First-principles data

## alpha-quartz SiO2 (P3221), C on Si's site next to N on O's site, charge 0, C1 symmetry, local vibrational mode: the 2nd highest of 4, mainly a stretch of O-C, in a phonon gap
DFT (r2SCAN) results
remark: its lab check passed, but had no case like this
¹²C→¹³C isotope shift of the harmonic frequency for the defect's C atom: -13.1 cm⁻¹
¹⁶O → ¹⁸O isotope shift of the harmonic frequency for an O atom 1.40 Å from the defect C atom: -18.2 cm⁻¹

## amorphous Si3N4 with 4.3 NH2 and 4.3 NH per 100 Å² of surface, bis(ethylcyclopentadienyl)ruthenium adsorbed on a full inhibitor layer of 1,2,4-triazole (bound by triazole + NH2* → C2H2N3* + NH3; 3.4 per nm²), surface cell area 1.16 nm², p = 10 Pa
transition-state theory on optB88-vdW//r²SCAN+rVV10 results
remark: not checked against measurements; one patch of a glass that a learned potential made; the slab has a lower form; with estimated vibrations
log10 of the equilibrium fractional coverage by the intact molecule at 250 °C, ignoring reactions: -4.7

## Mo(110)-supported Bi3 cluster, no chemical reaction with the support
DFT (PBEsol) results
remark: the same calculation in r2SCAN+rVV10 missed its lab check
energy of the heaped or upright form less the flat-lying form: 3.08 eV

## one excess H2O in molecular or dissociated (2 OH) form in a-InGaZnO4 generated by melt quenching at 3 K/ps
HISS results
remark: a learned potential made the glass; not checked against measurements, and a related check on crystals missed
standard deviation over sites beside voids of the energy as two hydroxyls less that as the whole molecule: 0.48 eV

## bare tetragonal W2N(001), of the β-Mo2N type, reaction RuO4 → RuO3* + O*, in-plane cell area 1.46 nm²
r²SCAN+rVV10 results
remark: not checked against measurements; a structure isn't fully relaxed; other bonds change too; the product is barely a minimum; the slab has a lower form
reaction energy from the separated reactants to the adsorbed products: -10.42 eV

## baddeleyite-type hafnia, nearest-neighbor S(O)–H(i) pair, charge +3, at a 3-fold site of O, C1 symmetry, local vibrational mode: the 2nd highest of 2, a bend or wag of H across its bond to O
DFT (r2SCAN) results
¹⁶O → ¹⁸O isotope shift of the harmonic frequency for an O atom 0.98 Å from the defect H atom: -2.9 cm⁻¹

## germanium dangling bond with two Si back-bonds and one Ge back-bond near the SiO2/Si0.25Ge0.75(001) interface, Si0.25Ge0.75 relaxed, 0.9 Å into the Si0.25Ge0.75 from interface 1, total charge 0, reaction: Ge-H → bare Ge + H in a nearby bond
hybrid DFT (HSE06) results
remark: one path at one site in one model; the products have a lower arrangement; this method missed its lab check
reverse reaction barrier: 0.36 eV
ΔE_rxn: 1.84 eV

## bare W(110), reaction Mo(NtBu)2(NMe2)2 → Mo(NtBu)(NMe2)2* + NtBu* (Mo(NtBu)2(NMe2)2 = bis(tert-butylimido)bis(dimethylamido)molybdenum) at a full inhibitor layer of butanal (bound by butanal → C4H7O* + ½ H2; 4.0 per nm²), 1.48 nm² cell, gas at 10 Pa
transition-state theory on optB88-vdW//r²SCAN+rVV10 results
remark: not checked against measurements; from a constrained structure, not a true saddle; its electronic state is in doubt; the final products' energy is unknown; with estimated vibrations
common logarithm of the net per-site reaction rate in s⁻¹ at 150 °C, competition from other reactions ignored: -74.7
common logarithm of the net per-site reaction rate in s⁻¹ at 250 °C, competition from other reactions ignored: -61.7
common logarithm of the net per-site reaction rate in s⁻¹ at 350 °C, competition from other reactions ignored: -52.8

## hydroxylated α-Al2O3(0001) surface with 15.3 bridging OH groups per nm², C atom (in C10H14IrO4; bonded to O and 2 C; C-O 1.28 Å, C-C 1.40 to 1.50 Å; one of 2 alike) of the adsorbed product of the step O-H* + Ir(acac)3 → O-Ir(acac)2* + Hacac, areal coverage of 0.73 per square nanometer
r²SCAN ΔSCF on r²SCAN+rVV10 geometries results
remark: its lab check passed, but had no case like this; the product may have lower forms; less sure, as electrons probably drifted into a level that the hole pulls down
C 1s binding energy (referenced to the vacuum level of the adsorbate-free surface, calibrated to one measured line): 290.82 eV

## freestanding ZrO2 membrane with (001) faces and 2 cation layers, derived from the polar oIII polymorph (Pca2_1), polarized along c, with OH⁻ and H⁺ bound to the positive and negative surfaces respectively, each at a coverage of 1 per 27 Å²
LDA on r²SCAN+rVV10 geometries results
remark: not checked against measurements; it may have no barrier to the lower form; rough, as the bare film leaves this phase; only metastable
adsorption energy ΔE_ads of H2O on the bare slab, normalized per pair of surface charges added (negative if stabilizing): -1.339 eV

## dirhodium phosphide (Fm-3m)
hybrid DFT (HSE06) results
remark: not checked against measurements
Fermi surface area (both spin channels included): 31.6 Å⁻²
v_F (Fermi-surface average): 10.8 ×10⁵ m/s
density of states at the Fermi level: 0.255 states/(eV atom)

## the gas-phase dissociation MnOBr2 → MnBr2 + O
PBE0-D3(BJ)//ωB97X-D3(BJ) results
remark: not checked against measurements
D_0: 2.29 eV

## alpha-gallium nitride, nearest-neighbor Zn(Ga)–H(i) pair, charge 0, C3v symmetry, atom: the defect's H, with 1 N and 1 Zn as neighbours
DFT (r2SCAN) results
highest single-atom vibrational wavenumber with all other atoms frozen: 3411 cm⁻¹
Einstein wavenumber along the intermediate principal axis (all other atoms fixed): 650 cm⁻¹
Einstein wavenumber along the softest principal axis (all other atoms fixed): 649 cm⁻¹

## the gas-phase dissociative electron attachment e⁻ + SnClI2 → SnClI⁻ + I
ωB97M-V//ωB97X-D3(BJ) results
remark: not checked against measurements
thermochemical reaction threshold ΔE(0 K): -0.95 eV

## Mg_Nb defect 0.7 Å beneath the Si-terminated (10-12) surface of NbSi2
rev-vdW-DF2 results
height h of Mg above the top atoms of the bare surface: -0.23 Å
off-site displacement of Mg: 0.57 Å
distance between Mg and the closest Si atom: 2.73 Å
distance between Mg and the closest Nb atom: 3.18 Å
Bader net atomic charge Q(Mg): 1.41 e
Δr_max (host atoms): 0.89 Å

## non-crystalline In-Ga oxide of metal composition In:Ga = 1:2, Ga atom (bonded to 4 O; to 5 O without the defect; 2.03 Å from the defect) at an O vacancy (charge +2; the missing O was bonded to 1 In and 2 Ga; nearest metals In at 1.9 Å, Ga at 2.0 Å, Ga at 2.1 Å, In at 3.3 Å and In at 3.4 Å)
DFT (r2SCAN) results
remark: not checked against measurements; a learned potential made the glass; includes a lasting rearrangement of the glass; without the cell's charged background, about 0.2 eV higher per unit of positive charge; with the core hole its sign may differ
initial-state Ga 1s core-level shift (CLS) from the mean Ga binding energy in the defect-free film: 0.14 eV
Ga 1s binding energy shift in the initial-state approximation, relative to the same atom without the defect: 0.38 eV